Calculated properties

Task: estimate the PBEsol result for ordered In0.5Ga0.5N(010) surface (space group Cm, no. 8) (8.4 Å film).
Answer: γ_surf 1.52 J/m^2

Q: What does PET-OMAD-S+D3(BJ) (machine-learned potential) give for InGaAlSb3(11-20) surface (space group P3m1, no. 156) (6.7 Å film)?
A: The γ_surf is 0.74 J/m^2.

Task: estimate the PBEsol result for W2MoSi6(001) surface (space group C222, no. 21) (13.2 Å film).
Answer: γ_surf 2.27 J/m^2

Task: estimate the BLYP result for Ni2CuSn(100) surface (space group Ama2, no. 40) (4.2 Å film) (remark: doubtful: it includes the strain energy of another functional's geometry).
Answer: γ_surf 0.36 J/m^2

Task: estimate the PET-OMAD-S (machine-learned potential) result for ordered Zr0.5Ti0.5C(11-20) surface (space group R-3m, no. 166) (9.6 Å film).
Answer: γ_surf 3.44 J/m^2

Q: What does PBEsol give for HfOS(001) surface (space group P2_13, no. 198) (5.6 Å film)?
A: The γ_surf is 1.39 J/m^2.

Q: What does PBEsol give for the (010) surface of Hg3ZnSe2Te2 (space group Cm) (8.7 Å film)?
A: The γ_surf is 0.18 J/m^2.

Q: What does WC give for hcp Ni(0001) surface (space group P6_3/mmc, no. 194) (11.9 Å film) (remark: doubtful: it includes the strain energy of another functional's geometry)?
A: The γ_surf is 2.17 J/m^2.
Measurements on Ni (Fm-3m) find a mean surface energy of 1.86 J/m² (in ultra high vacuum or helium).

Task: estimate the PW91 result for KCoMnAs2(100) surface (space group I-4m2, no. 119) (5.7 Å film) (remark: doubtful: it includes the strain energy of another functional's geometry).
Answer: γ_surf 0.97 J/m^2

Q: What does PBEsol give for CuPt-type In0.5Ga0.5As(11-20) surface (12.5 Å film)?
A: The γ_surf is 0.56 J/m^2.

Task: estimate the MACE-MPA-0 (machine-learned potential) result for ilmenite-type LiNbO3(0001) surface (9.4 Å film).
Answer: γ_surf 0.36 J/m^2

Task: estimate the PET-OMat-S (machine-learned potential) result for AlCu(001) surface (space group Pmmn, no. 59) (20.7 Å film).
Answer: γ_surf 1.29 J/m^2

Task: estimate the PBE result for the (110) surface of SrAg2 (space group Imma) (8.0 Å film) (remark: doubtful: it includes the strain energy of another functional's geometry).
Answer: γ_surf 0.87 J/m^2

Task: estimate the PBE result for the (11-20) surface of Au2CdHfSn2 (space group R3m) (9.2 Å film).
Answer: γ_surf 0.90 J/m^2

Task: estimate the PET-OMat-S (machine-learned potential) result for zinc-blende HfC(110) surface (space group F-43m, no. 216) (5.3 Å film).
Answer: γ_surf 1.90 J/m^2
When HfC (phase not stated) is measured, the mean surface energy is 2.13 J/m² (1723 K, multiphase equilibrium).

Q: What does PBE give for AuIn(110) surface (space group P4/mmm, no. 123) (8.0 Å film)?
A: The γ_surf is 0.33 J/m^2.

Task: estimate the PBEsol result for the (110) surface of CoCu2 (space group C2/m) (9.4 Å film).
Answer: γ_surf 2.29 J/m^2

Q: What does PBEsol give for ordered PbS0.5Se0.5(100) surface (space group Pmn2_1, no. 31) (6.4 Å film)?
A: The γ_surf is 0.51 J/m^2.

Q: What does PET-OMat-S (machine-learned potential) give for the (100) surface of Ga5As2Sb3 (space group Imm2) (6.3 Å film)?
A: The γ_surf is 0.48 J/m^2.

Q: What does PBE+D3(BJ) give for the (100) surface of InAlO3 (space group C2/m) (18.9 Å film) (remark: doubtful: it includes the strain energy of another functional's geometry)?
A: The γ_surf is 0.65 J/m^2.

Q: What does MACE-MPA-0 (machine-learned potential) give for NaCrS2(11-20) surface (space group P-3m1, no. 164) (7.0 Å film)?
A: The γ_surf is 0.67 J/m^2.

Task: estimate the PBEsol result for the (010) surface of Ta3Nb2C5 (space group Immm) (4.4 Å film).
Answer: γ_surf 1.91 J/m^2

Task: estimate the r²SCAN+rVV10 result for WMo2(0001) surface (space group P-3m1, no. 164) (10.9 Å film) (remark: doubtful: it includes the strain energy of another functional's geometry).
Answer: γ_surf 3.61 J/m^2

Q: What does PET-MAD-S 1.6 (machine-learned potential) give for γ-SnF2(001) surface (space group P4_12_12, no. 92) (6.1 Å film)?
A: The γ_surf is 0.48 J/m^2.

Task: estimate the LDA result for the (11-20) surface of K4BePAs (space group R3m) (11.3 Å film) (remark: doubtful: it includes the strain energy of another functional's geometry).
Answer: γ_surf 0.41 J/m^2

Q: What does r2SCAN give for the (11-20) surface of MnSb (space group P63/mmc) (4.0 Å film) (remark: doubtful: it includes the strain energy of another functional's geometry)?
A: The γ_surf is 0.70 J/m^2.

Q: What does PBEsol give for ordered Si1.5Ge0.5C(11-20) surface (space group P3m1, no. 156) (6.5 Å film)?
A: The γ_surf is 1.01 J/m^2.

Q: What does PET-OMat-S (machine-learned potential) give for ordered Na0.75Li0.25I(10-10) surface (space group R-3m, no. 166) (6.5 Å film)?
A: The γ_surf is 0.19 J/m^2.

Task: estimate the revPBE result for β-NiAl(110) surface (16.4 Å film).
Answer: γ_surf 1.67 J/m^2

Task: estimate the LDA result for NiAs-type CrSb(10-10) surface (space group P6_3/mmc, no. 194) (13.5 Å film).
Answer: γ_surf 1.39 J/m^2

Task: estimate the optB88-vdW result for Pt3Hg(111) surface (space group Pm-3m, no. 221) (4.6 Å film) (remark: doubtful: it includes the strain energy of another functional's geometry).
Answer: γ_surf 1.25 J/m^2

Task: estimate the PET-MAD-S 1.6 (machine-learned potential) result for the (110) surface of B2 RhAl (space group Pm-3m) (10.6 Å film).
Answer: γ_surf 2.06 J/m^2